Simulation summary

- a (110) superlattice of rutile TiO2 and SiO2, 2 and 2 cation planes in turn, stress-free, space group Pmma, the ideal rutile cell's axes a ≤ b: r2SCAN+rVV10 (remark: this method missed its lab check; functionals disagree on whether it's polar; undoped rutile TiO2 comes out much too soft) soft-mode frequency ωs in the a direction 187 cm⁻¹, soft-mode wavenumber along b 187 cm⁻¹, soft-mode frequency ωs in the c direction 40 cm⁻¹, soft-mode dielectric strength normalised to the sum over all polar phonons (E ∥ a) 0.42, ratio of the soft-mode dielectric strength to the ionic permittivity along b 0.42, soft-mode fraction of the ionic dielectric constant along c 0.93
- gas-phase protolysis NiCp2 + CH3OH → Ni(CH3O)Cp + CpH: ωB97X-D3(BJ) Ni–C interatomic distance for the bond that reacts in the first reactant 2.19 angstrom, Mayer bond order (MBO) of the reactive Ni–C bond in the first reactant 1.87, atomic charge of Ni in the first reactant from Hirshfeld population analysis 0.23 e, separation between the H and O atoms of the second reactant's reacting bond 0.96 angstrom, H–O Mayer bond order in the second reactant (reacting bond) 0.98
- amorphous Si₃N₄ film surface with NH₂ and NH site densities of 4.3 and 4.3 nm⁻², respectively, reaction N-H* + SiHCl3 → N-SiHCl2* + HCl, 1.16 nm² cell, gas at 10 Pa: transition-state theory on r2SCAN+rVV10 (remark: this method missed its lab check on sticking probabilities; its edge-sharing tetrahedra may be unusually reactive; one patch of a glass that a learned potential made; the slab has a lower form) log10 of the reactive sticking coefficient at 250 °C -1.8
- the gas-phase silylation AlCl3 + SiH2Cl2 → Al(SiHCl2)Cl2 + HCl: PBE0-D3(BJ)//ωB97X-D3(BJ) (remark: not checked against measurements) reaction enthalpy ΔHr (298 K) 135.7 kJ/mol
- monoclinic InGaZnO₄ (indium gallium zinc oxide) (space group P2/m), Al_Zn-V_In, Ga and Zn ordered in rows, charge -1, spin 1/2, on the In site with 6 O at a mean 2.19 Å, about Cs symmetry, nucleus: Zn with 5 O at 1.96 to 2.22 Å, 2.02 Å from the atom with the most spin: DD-PBE0 on HSE06 geometries (remark: the isotropic part lacks core polarization) ⁶⁷Zn isotropic hyperfine interaction A_iso -16.9 MHz, b(⁶⁷Zn) (hyperfine convention A∥ = a + 2b) 1.89 MHz
- slab of Pca2_1 Hf₀.₅Zr₀.₅O₂(001) in contact on both sides with the Si face of short-circuited CoSi₂(001) electrodes, 12 cation planes thick, ordered alloy, fluorite-type CoSi2 strained to fit the film, abrupt single-domain model, polarization counted from cubic fluorite: r2SCAN+rVV10 (remark: not checked against measurements; the electrode is strained by up to 5.1%) polarisation along the film normal at mid-thickness as a proportion of its bulk value 100 %
- (001)-cut slab of θ-Al₂O₃ (C2/m) with 6 cationic layers and vacuum on both sides, indexed on a 11.8 × 2.9 × 5.6 Å cell, 2×1 cell, with 2 × (O replaced by NH) on each face per 34 Å² cell: r2SCAN+rVV10 (remark: not checked against measurements) average metal–oxygen bond distance for surface O bonded to 3 cations 1.87 angstrom, mean Bader charge qB of μ_3-O at the surface -1.67 e, average metal–oxygen bond distance for surface O bonded to 4 cations 1.93 angstrom, mean Bader charge qB of μ_4-O at the surface -1.69 e
- gaseous MoOCl(NEt2), name: chloro(diethylamido)oxomolybdenum: r2SCAN-D4//ωB97X-D3(BJ) (remark: not checked against measurements) E(neutral) − E(anion) at the anion's equilibrium geometry 1.21 eV
- an isolated pair of neutral Sr atoms, lowest electronic state found, the interaction energy over the bare nuclei's repulsion: scalar-relativistic r2SCAN (remark: not checked against measurements) Coulomb screening factor for atoms 3.5 Å apart 4.93e-05, Coulomb screening factor for atoms 3.75 Å apart 1.73e-05, Coulomb screening factor for atoms 4 Å apart -1.74e-05
- gaseous SbH2(SMe), name: dihydrido(methanethiolato)antimony: ωB97M-V//ωB97X-D3(BJ) cation energy change on optimisation from the neutral molecule's geometry -0.36 eV
- α-quartz silicon(IV) oxide (space group P3₂21), C_O, net spin 2 μB at charge 0 and 1 μB at charge -1: DD-r2SCAN (remark: such barriers missed their lab check, and real ones can be far lower) nonradiative electron capture barrier in the Marcus approximation, charge state 0 before capture 0.92 eV
- antiparallel bilayer of WSe2 in AbA CbC stacking, sites lettered from the bottom, anions in capitals: optB86b-vdW (remark: not checked against measurements; sensitive to the choice of valence shells) energy relative to AbA BaB stacking 25.08 meV per unit cell, van der Waals gap (distance between facing atomic planes) 3.306 angstrom
- reaction TiCpCl3(g) + 3 Al(CH3)3(g) + 9/2 H2(g) → TiAl(s) + AlCp(g) + AlCl3(g) + 9 CH4(g): optB88-vdW//rev-vdW-DF2 (remark: this method missed its lab check, putting depositions too far uphill) electronic reaction energy ΔEr -3.90 eV, ΔG_rxn (200 °C, each gas at 1 bar) -3.96 eV, ΔG_rxn (300 °C, each gas at 1 bar) -4.11 eV, ΔG_rxn (400 °C, each gas at 1 bar) -4.23 eV
- wurtzite ZnO (space group P63mc), interstitial O, charge +1, spin 1/2, about C1 symmetry, nucleus: O with 4 Zn at 1.92 to 1.99 Å, 2.82 Å from the atom with the most spin, mean of 2 alike: HSE06 local p-channel spin population (PAW-sphere projection) 0.021 electrons
- MnP-type RhSi(011) slab with one I-for-Si substitution 2.6 Å from its Si-terminated surface, axes b < a < c: rev-vdW-DF2 (remark: this method missed its lab check on pure metals; reference state: a whole plane shifted sideways, so it may depend on the slab's size) ΔE_seg (this site minus the equivalent site at 4.2 Å depth) 0.49 eV
- W at the (101̄1)[12̄10] symmetric tilt grain boundary in hcp Ru, substituting for Ru, 1.52 solute atoms per nm²: LAK + Landauer transport (remark: the same calculation in r2SCAN missed its lab check on pure metals' clean boundaries; may not be converged) added area-specific resistance vs. the undoped boundary 0.046 fΩ m², specific resistance (resistance × area) 0.334 fΩ m², R̄ 35.2 %, ballistic Landauer conductance per unit area 1.055 ×10¹⁵ S/m²